{"compound": "O vacancy near the interface of orthorhombic HfO2(100) on amorphous SiO2", "system": "1.8 Å into the orthorhombic HfO2 from interface 1, total charge 0, reaction: the O vacancy + H2 → 2 H on its cations", "method": "r2SCAN meta-GGA", "remark": "one path at one site in one model; an end point may not be fully relaxed; more than one step, with one saddle converged; the path dips below its end; not checked against measurements", "activation energy of the reverse reaction [eV]": 1.56}
{"compound": "missing O atom near the interface of amorphous La2O3 with amorphous SiO2", "system": "1.2 Å into the amorphous SiO2 from interface 1, total charge 0, reaction: Si-Si + HF → Si-F + H-Si", "method": "r2SCAN+rVV10", "remark": "one path at one site in one model; may include a change elsewhere in the stack; the products have a lower arrangement; not checked against measurements", "activation energy of the reverse reaction [eV]": 2.70, "reaction energy [eV]": -1.17}
{"compound": "clean Ge(001)-(2×1)", "system": "reaction GeH4(g) → GeH3* + H* (dissociative adsorption; GeH3 goes to the B atom and H to the Ge atom) at the two atoms of one dimer (bare Ge and bare B), 2.56 nm² cell", "method": "r2SCAN+rVV10", "remark": "this method missed its lab check on barriers; a barrierless path may exist; one fragment hasn't reached its own site; other bonds change too; the saddle may be that of another motion", "reverse reaction barrier [eV]": 0.94}
{"compound": "•Si≡(Ge,O,Si) dangling bond near the interface of the HfO2/SiO2/Si0.5Ge0.5(001) stack with the Si0.5Ge0.5 strained to Si", "system": "0.7 Å into the Si0.5Ge0.5 from interface 1, the upper (001) face of Si0.5Ge0.5 against SiO2, total charge 0, reaction: Si-H → H in one of that atom's back bonds", "method": "HSE06 hybrid DFT", "remark": "one path at one site in one model; the end is hardly a minimum; this method missed its lab check", "activation energy of the reverse reaction [eV]": 0.03, "reaction energy [eV]": 2.17}
{"compound": "m-ZrO2(-111), clean surface", "system": "etch step *ZrBr + HBr(g) → *ZrBr-Br + H (on 1 O), where Br is shared with Zr (HBr splitting its H-Br bond; once the site has reacted with 1 HBr), 1.33 nm² cell", "method": "ωB97M-V//r2SCAN+rVV10", "remark": "not checked against measurements; a barrierless path may exist; a higher saddle may lie on the way; other bonds change too; the product isn't quite the equation's; the saddle covers only a later part of the step; the saddle covers only part of the step", "E_a,rev [eV]": 0.78}
{"compound": "•C≡C3 dangling-bond defect centered on a top-layer Si site near the SiO2/4H-SiC{0001} interface (model 4)", "system": "0.9 Å into the 4H-SiC from interface 1, the Si face, (0001), of 4H-SiC against SiO2, total charge -1, reaction: C-H → bare C + H in a nearby bond", "method": "HSE06 hybrid DFT", "remark": "one path at one site in one model; the bonds that change differ from those named; the products have a lower arrangement; this method missed its lab check", "activation energy of the reverse reaction [eV]": 1.29}
{"compound": "a Ga dangling bond (backed by two As and one O) near the interface of Al2O3 on cation-terminated In0.5Ga0.5As(001)", "system": "0.5 Å into the In0.5Ga0.5As from interface 2, the lower cation-terminated (001) face of In0.5Ga0.5As against Al2O3, total charge 0, reaction: Ga• + H2S → Ga-SH + H", "method": "r2SCAN meta-GGA", "remark": "one path at one site in one model; the released atom ends up bonded, not free; the end is hardly a minimum; not checked against measurements", "activation energy of the reverse reaction [eV]": 0.03, "reaction energy [eV]": 0.88}
{"compound": "α-cristobalite SiO2(101) at a hydroxyl coverage of 4.9 nm⁻² (one OH per silanol Si)", "system": "reaction In-O-H* + GaMe3 → In-O-GaMe2* + CH4 (next cycle's ligand exchange; following O-H* + InMe3 → O-InMe2* + CH4 and then O-InMe2* + H2O → O-InMe(OH)* + CH4 and then O-InMe(OH)* + H2O → O-In(OH)2* + CH4; the grafted In is bonded to one O and one OH of the surface), 1.63 nm² cell", "method": "HSE06-D3(BJ)//r2SCAN+rVV10", "remark": "r2SCAN+rVV10 missed its lab check on barriers; a barrierless path may exist; a higher saddle may lie on the way; the saddle covers only a later part of the step; the saddle covers only part of the step; the starting surface has a lower form", "reverse activation energy relative to the adsorbed products [eV]": 1.11}